Ag segregated at the Σ3 (111)[1-10] symmetric tilt grain boundary in fcc Cu, solute coverage of one atom per 0.66 nm²
functional: RPBE
remark: the same calculation in r2SCAN missed its lab check
minimum segregation energy over all sites, relative to a substitutional site in bulk Cu (negative if bound): 0.00 eV